Calculated properties

tetragonal CuAgBr2 [P-4m2] by DFT (LDA) (remark: doubtful: the cell and its end members may not have kept one structure) -> ΔH_mix relative to CuBr (F-43m) and AgBr (F-43m) 5.773 meV/atom